Computed values

Calculations on the (11-20) surface of Ti4AlSnC2 (P-6m2, hexagonal) (6.2-Å-thick slab) with DFT (r2SCAN) yield a mean distance to the nearest neighbour of 2.220 Å, a distance between the film's outermost nuclei of 5.120 Å and a shortest distance between two atoms of 1.986 Å.

Calculations on the (110) surface of Tl4InBr5 (I4/m, tetragonal) (22.0-Å-thick slab) with hybrid DFT (HSE06) yield a mean distance to the nearest neighbour of 3.216 Å, a distance between the film's outermost nuclei of 20.80 Å and a shortest distance between two atoms of 3.054 Å.

Calculations on the (010) surface of Sc6SeS5 (C2/m, monoclinic) (16.5-Å-thick slab) with DFT (r2SCAN) yield a mean distance to the nearest neighbour of 2.527 Å, a distance between the film's outermost nuclei of 15.02 Å and a shortest distance between two atoms of 2.418 Å.

Calculations on the (100) surface of CaHfV2O8 (I-4m2, tetragonal) (3.5-Å-thick slab) with hybrid DFT (HSE06) yield a mean distance to the nearest neighbour of 1.779 Å, a distance between the film's outermost nuclei of 2.560 Å and a shortest distance between two atoms of 1.639 Å.

Calculations on the (010) surface of Ag3SeF2 (Immm, orthorhombic) (10.3-Å-thick slab) with DFT (r2SCAN) yield a mean distance to the nearest neighbour of 2.420 Å, a distance between the film's outermost nuclei of 8.595 Å and a shortest distance between two atoms of 2.280 Å.

Calculations on the (010) surface of CaPb2Te3 (Immm, orthorhombic) (6.4-Å-thick slab) with hybrid DFT (HSE06) yield a mean distance to the nearest neighbour of 3.027 Å, a distance between the film's outermost nuclei of 3.704 Å and a shortest distance between two atoms of 3.006 Å.

With DFT (r2SCAN), we obtain for the (110) surface of Nb4Ru (C2/m, monoclinic) (12.7-Å-thick slab) a mean distance to the nearest neighbour of 2.644 Å, a distance between the film's outermost nuclei of 11.50 Å and a shortest distance between two atoms of 2.554 Å.

With hybrid DFT (HSE06), we obtain for the (100) surface of Ba2Cu2O3 (C2/m, monoclinic) (6.5-Å-thick slab) a mean distance to the nearest neighbour of 1.975 Å, a distance between the film's outermost nuclei of 4.032 Å and a shortest distance between two atoms of 1.772 Å.

Calculations on the (10-10) surface of Ca2Pd6Ge3 (P-62m, hexagonal) (12.6-Å-thick slab) with DFT (r2SCAN) yield a mean distance to the nearest neighbour of 2.542 Å, a distance between the film's outermost nuclei of 11.33 Å and a shortest distance between two atoms of 2.420 Å.

Calculations on the (001) surface of VPd2NiGe2 (P-4m2) (13.3 Å film) with DFT (PBEsol) yield a mean distance to the nearest neighbour of 2.505 Å, a distance between the film's outermost nuclei of 10.85 Å and a shortest distance between two atoms of 2.471 Å.

Calculations on the (100) surface of TaNbNi (Fddd, orthorhombic) (3.8-Å-thick slab) with DFT (r2SCAN) yield a mean distance to the nearest neighbour of 2.499 Å, a distance between the film's outermost nuclei of 2.442 Å and a shortest distance between two atoms of 2.416 Å.

With DFT (PBEsol), we obtain for the (11-20) surface of Ca2Au2AsSb (P3m1) (4.5 Å film) a mean distance to the nearest neighbour of 2.712 Å, a distance between the film's outermost nuclei of 3.659 Å and a shortest distance between two atoms of 2.602 Å.

With DFT (PBEsol), we obtain for the (001) surface of La6CN2 (P-1) (8.3 Å film) a mean distance to the nearest neighbour of 2.440 Å, a distance between the film's outermost nuclei of 5.881 Å and a shortest distance between two atoms of 2.351 Å.

Calculations on the (110) surface of NbW3 (Fm-3m, cubic) (4.5-Å-thick slab) with DFT (r2SCAN) yield a mean distance to the nearest neighbour of 2.622 Å, a distance between the film's outermost nuclei of 2.435 Å and a shortest distance between two atoms of 2.595 Å.

Calculations on a (100) film of Co2Ge (about 7 Å thick, with Pt for the outermost Co) with DFT (PBEsol) yield a mean distance to the nearest neighbour of 2.327 Å, a height between the outermost atoms of 6.916 Å and a distance from a replaced site to the nearest atom of the rest of the film of 2.427 Å.

Calculations on the (101) surface of Ti4MnBi2 (I4/mcm, tetragonal) (8.9-Å-thick slab) with DFT (PBEsol) yield a mean distance to the nearest neighbour of 2.476 Å, a distance between the film's outermost nuclei of 7.730 Å and a shortest distance between two atoms of 1.842 Å.